Calculations on Zr4FeCu3 in P4/mmm, #123 with r2SCAN meta-GGA yield a shortest Zr–Fe bond length of 2.77 Å and a shortest Zr–Cu bond length of 2.82 Å. Calculations on CoPt6In in P4/mmm with r2SCAN meta-GGA yield a shortest Co–Pt bond length of 2.73 Å, a NN Pt–Pt separation of 2.73 Å and a shortest Pt–In bond length of 2.78 Å. Calculations on RaPa2S5 in I4/mcm, #140 with r²SCAN+rVV10 yield a shortest Pa–S bond length of 2.71 Å and a shortest Ra–S bond length of 3.37 Å. Calculations on Rh4Cu3 in I4/mmm with r2SCAN meta-GGA yield a NN Cu–Cu separation of 2.48 Å, a shortest Rh–Cu bond length of 2.62 Å and a NN Rh–Rh separation of 2.63 Å. Calculations on K2HoNpO6 in Fm-3m with r2SCAN meta-GGA yield a shortest Np–O bond length of 2.01 Å, a shortest Ho–O bond length of 2.23 Å and a shortest K–O bond length of 3.00 Å. With r2SCAN meta-GGA, we obtain for CeFe4As12 in Im-3, #204 a shortest Fe–As bond length of 2.34 Å and a shortest Ce–As bond length of 3.12 Å. Calculations on HgMoCl6 in P-1 with r²SCAN+U+rVV10 yield a shortest Mo–Cl bond length of 2.35 Å and a shortest Hg–Cl bond length of 2.45 Å. With r²SCAN+rVV10, we obtain for Cs2U3S8 in C2/m a shortest U–S bond length of 2.59 Å and a shortest Cs–S bond length of 3.42 Å. Calculations on Mg4Zn2Ga5 in P2/m, #10 with r2SCAN meta-GGA yield a NN Zn–Zn separation of 2.52 Å, a shortest Zn–Ga bond length of 2.60 Å, a NN Ga–Ga separation of 2.72 Å and a shortest Mg–Zn bond length of 2.87 Å. With r²SCAN+U+rVV10, we obtain for Rb2Cu2MnCl6 in C2/m, #12 a shortest Cu–Cl bond length of 2.22 Å, a shortest Mn–Cl bond length of 2.52 Å and a shortest Rb–Cl bond length of 3.29 Å. Calculations on Bi2O(PO4) in C2/c, #15 with r2SCAN meta-GGA yield a shortest P–O bond length of 1.53 Å and a shortest Bi–O bond length of 2.12 Å. With r2SCAN meta-GGA, we obtain for Na3BiCd2O6 in C2/m, #12 a shortest Bi–O bond length of 2.13 Å, a shortest Cd–O bond length of 2.33 Å and a shortest Na–O bond length of 2.38 Å. With r2SCAN meta-GGA, we obtain for Fe2RuIr9 in P4/mmm a shortest Fe–Ir bond length of 2.67 Å, a NN Ir–Ir separation of 2.69 Å and a shortest Ru–Ir bond length of 2.69 Å. Calculations on CuAuSb2 in Amm2, #38 with r2SCAN meta-GGA yield a shortest Cu–Au bond length of 2.67 Å and a shortest Cu–Sb bond length of 2.70 Å. Calculations on V(SO4)2Cl in C2/m, #12 with r²SCAN+rVV10 yield a shortest S–O bond length of 1.41 Å, a shortest V–O bond length of 1.91 Å and a shortest Cl–O bond length of 2.92 Å. Calculations on Rb3Nb6SBr17 in C2/c, #15 with r²SCAN+rVV10 yield a shortest Nb–S bond length of 2.35 Å, a shortest Nb–Br bond length of 2.58 Å and a shortest Rb–Br bond length of 3.40 Å.